Computed values

Q: What does MS-B86bl give for GaAlFeTa<sub>6</sub> (P-6, no. 174) (remark: doubtful: the cell and its end members may not have kept one structure)?
A: The mixing energy relative to Ta<sub>6</sub>FeAl<sub>2</sub> and Ta<sub>6</sub>FeGa<sub>2</sub> in the P-62m structure is 0.465 meV per atom.